Calculated properties

compound & case & method & remark & electron barrier height for polarization directed away from the interface [eV] & electron barrier height for polarization directed toward the interface [eV] & hole barrier Φ_h at the interface with negative bound polarization charge [eV] & hole Schottky barrier height with polarization pointing toward the interface [eV] \\
\hline
short-circuited ZrB2(0001)/AlN(0001)/ZrB2(0001) capacitor with a wurtzite film and Zr-terminated electrodes & monodomain ferroelectric 8 cation layers thick, AlB2-type ZrB2 constrained to its in-plane lattice, abrupt interfaces & PBEsol in Quantum ESPRESSO on r2SCAN+rVV10 geometries & the same calculation in HSE06 missed its lab check & 0.33 & 2.39 & 3.93 & 1.87 \\